DFT results

When the recoil ejection of F from the surface of fluorinated wurtzite ZnO(0001), with 5.6 bridging F per nm² (PKA: F with 3 F–Zn bonds to the surface, depth from topmost atom: 0.01 Å, E_PKA = 5.553 eV, direction: outward normal, cell: 1.08 nm², temperature: 0 K, one trajectory) is calculated with r2SCAN molecular dynamics (remark: the fragment may still share charge with the slab where its flight was stopped), the magnetic moment within the F's atomic spheres (at 7.32 fs) is 0.00 μB, the magnetic moment within the F's atomic spheres (at 15.45 fs) is 0.00 μB, the magnetic moment within the F's atomic spheres (at 23.26 fs) is 0.00 μB, the magnetic moment within the F's atomic spheres (at 34.26 fs) is 0.00 μB and the magnetic moment within the F's atomic spheres (at 46.98 fs) is 0.34 μB.